{"compound": "Ag2MgSnS4(001) surface", "space_group": "P-42m, #111", "method": "r²SCAN", "remark": "may be polar", "surface energy per unit area [J/m²]": 1.10}
{"compound": "BeB2O4", "space_group": "Pna21", "system": "(102) surface", "method": "r²SCAN", "remark": "may be polar", "surface energy per unit area [J/m²]": 1.52}